DFT results

Task: estimate the r2SCAN+rVV10 result for Cu2Tl2SiTe4 [Ibam, #72].
Answer: bulk modulus 30 GPa

Task: estimate the DD-r2SCANH with spin-orbit coupling result for ScCu5S4 [Pm, #6].
Answer: excess of the least direct gap over the band gap by DD-r2SCANH 0.11 eV

Q: What does r2SCAN meta-GGA give for RhAgCs2I6 [Fm-3m, #225]?
A: The energy of formation is -0.9 eV/atom.

Q: What does HSE06 hybrid DFT give for Be2MgSe3 [Cc, #9]?
A: The calculated band gap is 4.3 eV.

Q: What does r2SCAN+rVV10 give for MnBiSe2Cl [C2/m, #12]?
A: The energy of formation is -0.9 eV/atom.

Q: What does r2SCAN meta-GGA give for SnPdF6 [R-3, #148]?
A: The calculated least direct gap is 2.48 eV.

Task: estimate the r2SCAN meta-GGA result for MgNiSn [F-43m].
Answer: bulk modulus 87 GPa

Q: What does r2SCAN meta-GGA give for Be2PtMn [Fm-3m, #225]?
A: The bulk modulus is 168 GPa.

Task: estimate the r2SCAN meta-GGA result for the (20-1) surface of AlWO4 [C2/m] (against: water).
Answer: semilocal ionisation energy 6.95 eV and semilocal electron affinity 5.54 eV

Task: estimate the r2SCAN meta-GGA result for Ru2Re3V [P-62m, #189].
Answer: volume 14 Å³/atom

Q: What does r2SCAN+rVV10 give for Os2CaAs2 [I4/mmm, #139]?
A: The volume is 18 Å³/atom.

Task: estimate the r2SCAN meta-GGA result for Pd3Pb [Pm-3m].
Answer: density 12.95 g/cm³, energy above competing phases -64 meV/atom, cohesive energy 4.10 eV/atom and states at Fermi level 0.17 per eV per atom
Measurements on it find a density of 13.32 g/cm³ (synthetic).

Task: estimate the r2SCAN meta-GGA result for AgNaBr3 [P21/c, #14].
Answer: energy of formation -0.9 eV/atom

Q: What does r2SCAN meta-GGA give for WBe2C2 [P-3m1]?
A: The net moment is 0.0 μB/atom.

Task: estimate the PBEsol+DMFT on the frontier bands at 600 K, paramagnetic result for PdCsF4 [P4/mbm, #127] (kelvin: 600).
Answer: paramagnet's gap by DMFT on the frontier bands 1.7 eV, paramagnet's lasting local moment along one axis by DMFT on the frontier bands 1 μB and instantaneous local moment along one axis by DMFT on the frontier bands 0.99 μB

Q: What does the learned potential PET-MAD, at its own relaxed structure and not DFT's give for InPtLuLi [F-43m, #216]?
A: The volume, as a learned potential alone relaxes it is 18.20 Å³ per atom, the formation energy, as a learned potential alone relaxes it is -0.875 eV per atom and the energy above rivals, as a learned potential alone relaxes it is 17 meV per atom.

Q: What does r2SCAN meta-GGA give for Be2BF7 [Imm2, #44]?
A: The density is 1.69 g/cm³ and the cohesive energy is 5.27 eV/atom.

Task: estimate the r2SCAN+D4 result for PNH3Cl3 [Cm, #8].
Answer: net moment 0.0 μB/atom

Task: estimate the GGA-PBE result for ordered Ta0.25Nb0.75B [Pmm2, #25].
Answer: energy of formation -0.8 eV/atom

Task: estimate the r2SCAN+rVV10 result for GaNaBr2Cl2 [Cmcm, #63].
Answer: net moment 0.0 μB/atom

Q: What does r2SCAN+rVV10 give for Cd4CsSb3 [P4/mmm, #123]?
A: The shear modulus is 13 GPa and the Young's modulus is 34 GPa.

Q: What does GGA-PBE give for Hf3Lu2O9 [Cm, #8]?
A: The volume is 12 Å³/atom.

Task: estimate the r2SCAN+rVV10 result for GaAgCs2F6 [Fm-3m, #225].
Answer: density 5.57 g/cm³, energy above competing phases -40 meV/atom and cohesive energy 4.06 eV/atom

Task: estimate the r2SCAN+rVV10 result for Mn4MgTe5 [Cmcm, #63].
Answer: largest atomic moment 4.38 μB, magnetisation 0.00 T and lead of parallel spins over the best other order -138 meV per magnetic atom